Calculated properties

ordered Sn₀.₂Ge₀.₈S₀.₄Se₀.₆ in R3m / r2SCAN (remark: doubtful: it relaxed to a cell whose proportions differ from the given one's by over 8%) / hole effective mass mh* harmonically averaged over directions: 0.404 m0
cubic perovskite HgCsF₃ in Pm3̄m, biaxially strained by -1.2% in the (111) plane / LDA (VWN) (remark: doubtful) / hole effective mass mh* harmonically averaged over directions: 0.794 m0
LuSb₂O₄Cl in P4/mmm / LDA / hole effective mass mh* harmonically averaged over directions: 0.830 m0
Ba₃GeO₅ in P4̄3m / r2SCAN (remark: doubtful) / hole effective mass mh* harmonically averaged over directions: 1.080 m0
Al2Ga2P2AsSb in Pmm2 / PBEsol+D3(BJ)-ATM+SOC (remark: doubtful) / hole effective mass mh* harmonically averaged over directions: 0.210 m0
Ga₃PAsSb in Cm / r2SCAN / hole effective mass mh* harmonically averaged over directions: 0.125 m0 / G_Hill: 45.31 GPa / E_Hill: 111.7 GPa / Poisson's ratio (Hill): 0.232 / Vickers hardness (empirical model): 6.842 GPa
Cu2ScAlSe4 in I-42m / r2SCAN / hole effective mass mh* harmonically averaged over directions: 1.029 m0
ordered Sn₀.₂₅Ge₀.₂₅Si₀.₅O₂ in Cmmm / r2SCAN+rVV10 / hole effective mass mh* harmonically averaged over directions: 1.337 m0